Calculated properties

barium gallate (C2, monoclinic) by DFT (PBEsol) => bulk modulus 72 GPa
CdAuNaS2 (P3m1, trigonal) by PET-OMat-S (machine-learned potential) (remark: doubtful: the cell is unstable against strain in DFT) => bulk modulus 44 GPa
Cd2AgGaTe4 (I-42m) by PET-OMAD-S (machine-learned potential) => bulk modulus 44 GPa
Zn3Ge3P3SbAs2 (Cm, monoclinic) by MACE-MPA-0 (machine-learned potential) => bulk modulus 55 GPa
GaTi3C (Pm-3m, cubic) by SG4 => bulk modulus 165 GPa
Rh5Sb3 (Cmmm) by PET-OMat-S (machine-learned potential) => bulk modulus 156 GPa
Al4AsS3 (I4/mmm, tetragonal) by DFT (PBEsol) => bulk modulus 85 GPa
VTaZn3O8 (Cmc2_1, orthorhombic) by PET-OMAD-S (machine-learned potential) => bulk modulus 113 GPa
Sr2AuCu (Fm-3m) by SevenNet-l3i5 (machine-learned potential) => bulk modulus 32 GPa
In2Ni2Co (P3m1, trigonal) by r2SCAN meta-GGA (remark: doubtful) => bulk modulus 115 GPa
HfVS3Se (P3m1, trigonal) by rVV10 => bulk modulus 40 GPa
NaCs3Se (Pm-3m, cubic) by DFT (PBEsol) => bulk modulus 8 GPa
BiTeO (I4/mmm, tetragonal) by DFT (PBEsol) => bulk modulus 70 GPa
Sc2O2Te (P-3m1, trigonal) by PET-OMAD-S (machine-learned potential) => bulk modulus 122 GPa
In2SiGeO6 (P31m) by DFT-LDA => bulk modulus 121 GPa
ordered Cd0.25Hg0.25Zn0.5Te (Cm, monoclinic) by DFT (PBEsol) => bulk modulus 46 GPa
SrZn2P2 (I4/mmm) by MACE-MPA-0 (machine-learned potential) => bulk modulus 51 GPa
Ta3NbW2Ag2 (Pmm2) by PET-OMat-S (machine-learned potential) => bulk modulus 180 GPa
YLaCa4Se6 (C2/m, monoclinic) by PET-OMAD-S (machine-learned potential) => bulk modulus 55 GPa
cubic GaNiMn2 by HSE06 hybrid DFT (remark: doubtful: the cell is unstable against strain in DFT) => bulk modulus 118 GPa
ZnTiZr (I4mm, tetragonal) by PET-OMat-S (machine-learned potential) => bulk modulus 97 GPa
V2Ta4N3 (C2/m, monoclinic) by DFT (PBEsol) => bulk modulus 293 GPa
PbSi7C8 (F-43m, cubic) by PET-OMAD-S (machine-learned potential) => bulk modulus 195 GPa
MgPSe (Pmn2_1, orthorhombic) by DFT (PBEsol) => bulk modulus 56 GPa